According to r2SCAN, Ge diffusion within the Σ5 symmetric tilt grain boundary with (310) boundary plane and [001] tilt axis in fcc Au (remark: this method missed its lab check; may depend on the cell's width) has an energy of the Ge interstitial/interstitialcy relative to the lowest-energy Ge configuration there of 0.20 eV.